Simulation summary

According to r²SCAN, GaAlN2 [P-6m2] has a volume per atom of 10.5 Å^3/atom.

At the GGA-PBE level, TaNbVN3 [Pm] (+1.2% biaxial strain in the (100) plane) shows a volume per atom of 10.4 Å^3/atom.